## wurtzite AlN (P63mc), native N interstitial, charge +2, spin 1/2, about C1 symmetry, nucleus: Al with 4 N at 1.82 to 1.99 Å, 2.54 Å from the atom with the most spin
r2SCAN on HSE06 geometries results
²⁷Al C_Q: 19.9 MHz
atomic spin population (Voronoi partitioning): 0.022 electrons

## θ-Al2O3, N substituting for O, charge 0, spin 1/2, on the O site with 3 Al at a mean 1.79 Å, about Cs symmetry, nucleus: Al with 5 O at 1.88 to 2.02 Å and 1 N at 1.91 Å, 1.91 Å from the atom with the most spin
DD-PBE0 on HSE06 geometries results
²⁷Al C_Q: -7.28 MHz
atomic spin population (Voronoi partitioning): -0.002 electrons